Formula & Symmetry & Method & Result \\
\hline
MgZnTi$_{2}$O$_{6}$ & R3 & DFT (r2SCAN) & enthalpy of formation -2.9 eV per atom \\
Y$_{3}$As$_{2}$Te & P$\bar{3}$m1 & phonons alone in PBEsol, at 300 K & electron λ$_{mfp}$(300 K) 15.6 nm \\
YbMgGa & P$\bar{6}$2m & DFT (r2SCAN) & total magnetic moment per atom 0.0 μB/atom \\
RbNaSn$_{2}$F$_{6}$ & R$\bar{3}$ & r²SCAN+rVV10 & average volume per atom 19 Å³ per atom \\